Calculated properties

With PET-MAD-S 1.6 (machine-learned potential), we obtain for a neutral S vacancy (site 4 of 5) in Pb3Cd3S5Se (P1) (24-atom cell, from the pure elements) a formation energy E_f of 2.54 eV.
Calculations on the (010) surface of CuCd2GaS4 (Cm) (9.7 Å film) with r2SCAN+D3(BJ)-ATM yield a valence band maximum below the vacuum level of 5.08 eV.